ScGaO3 in R32
functional: GGA-PBE
remark: doubtful: it includes the strain energy of another functional's geometry
E_form: -2.61 eV atom⁻¹

AlBN2 in R3m, neutral Al-on-B antisite, 28-atom cell
functional: HSE06@PBE
calculated largest gap near E_F: 4.484 eV
calculated gap between the highest occupied and lowest unoccupied levels: 4.484 eV

Ag4 Li4 O3 S1 in Imm2, #44
functional: SevenNet-0 (machine-learned potential)
E_form: -0.90 eV atom⁻¹

RuBr3 in P63/mcm, I substituting for Br, 1 in 18
functional: rev-vdW-DF2
remark: doubtful
density of states within about 0.4 eV of the Fermi energy: 0.635 states/eV per atom